{"compound": "bare W(110) versus amorphous SiO2 with 4.1 OH per nm²", "system": "initial uptake of methoxo(methyl)bis(methylcyclopentadienyl)hafnium with no inhibitor, precursor at 10 Pa", "method": "transition-state theory on rev-vdW-DF2//r²SCAN+rVV10 (no better than guessing on published processes)", "remark": "this method missed its lab check on sticking probabilities; first steps on ideal surfaces, not a film's selectivity; one patch of a glass that a learned potential made; the reference surface relaxed to a lower form; the slab has a lower form; this approach missed its lab check on selectivity; uptake on W(110) may be too high", "orders of magnitude by which uptake on W(110) is faster than on SiO2 at 150 °C": 0.1, "orders of magnitude by which uptake on W(110) is faster than on SiO2 at 250 °C": 0.9, "orders of magnitude by which uptake on W(110) is faster than on SiO2 at 350 °C": 1.9}